Computed values

amorphous InGaZnO4 of low density (4.75 g/cm³), O atom (neighbours Zn at 2.01 Å (which has 4 O), Ga at 2.02 Å (3 O), In at 2.21 Å (5 O), In at 2.21 Å (4 O); 2.51 Å from the defect) at an O vacancy (charge 0; the missing O was bonded to 2 In and 1 Ga; nearest metals Ga at 1.4 Å, In at 1.7 Å, In at 2.3 Å, Ga at 3.3 Å and Zn at 3.8 Å), 1 eV broadening, energy scale calibrated to ZnO's measured peak by r2SCAN with a full core hole (remark: not checked against measurements; a learned potential made the glass) -> O K-edge absorption cross section at the 1st of 5 peaks 0.88 Mb, X-ray absorption cross-section σ at the 2nd of 5 O K-edge peaks 0.89 Mb, σ_abs at the 3rd of 5 O K-edge peaks 0.56 Mb, O K-edge XAS intensity at the top of peak 4 of 5 (as a cross section) 0.41 Mb, O K-edge XAS intensity at the top of peak 5 of 5 (as a cross section) 0.42 Mb
amorphous InGaZnO_x (In/Ga/Zn molar ratio 2/3/1), O atom (neighbours Ga at 1.87 Å (which has 6 O), In at 2.08 Å (6 O), In at 2.12 Å (5 O); 3.84 Å from the defect) at an O vacancy (charge +2; the missing O was bonded to 2 In and 2 Zn; nearest metals In at 1.8 Å, Zn at 2.0 Å, Zn at 2.3 Å, In at 3.0 Å and Ga at 3.3 Å), broadening width 1 eV, energies corrected to reproduce the experimental peak in ZnO by r2SCAN with a full core hole (remark: not checked against measurements; a learned potential made the glass) -> O K-edge absorption cross section at the 1st of 3 peaks 0.85 Mb, X-ray absorption cross-section σ at the 2nd of 3 O K-edge peaks 1.00 Mb, σ_abs at the 3rd of 3 O K-edge peaks 0.38 Mb
amorphous In-Ga-Zn oxide (In:Ga:Zn = 1:4:1), mean spectrum of 64 random O atoms, defect-free, 1 eV broadening, energy scale calibrated to ZnO's measured peak by LAK with a full core hole on r2SCAN geometries (remark: not checked against measurements; a learned potential made the glass) -> O K-edge XAS cross section at the maximum of the sole peak 1.00 Mb
amorphous gallium zinc oxide with an atomic Ga:Zn ratio of 1:2, O atom (neighbours Ga at 1.85 Å (which has 4 O), Zn at 2.02 Å (4 O), Zn at 2.07 Å (4 O), Zn at 2.15 Å (5 O)), pristine, quenched model 3, 1 eV broadening, energies calibrated against the measured ZnO peak by LAK with a full core hole on r2SCAN geometries (remark: not checked against measurements; a learned potential made the glass) -> O K-edge absorption cross section at the 1st of 4 peaks 1.29 Mb, X-ray absorption cross-section σ at the 2nd of 4 O K-edge peaks 1.00 Mb, σ_abs at the 3rd of 4 O K-edge peaks 0.46 Mb, O K-edge XAS intensity at the top of peak 4 of 4 (as a cross section) 0.42 Mb
amorphous indium gallium oxide with an atomic In:Ga ratio of 1:5, O atom (neighbours Ga at 1.80 Å (which has 4 O), Ga at 1.90 Å (5 O), Ga at 2.10 Å (5 O)), pristine, quenched model 4, 1 eV broadening, energies calibrated against the measured ZnO peak by LAK with a full core hole on r2SCAN geometries (remark: not checked against measurements; a learned potential made the glass) -> O K-edge absorption cross section at the 1st of 2 peaks 0.90 Mb, X-ray absorption cross-section σ at the 2nd of 2 O K-edge peaks 1.05 Mb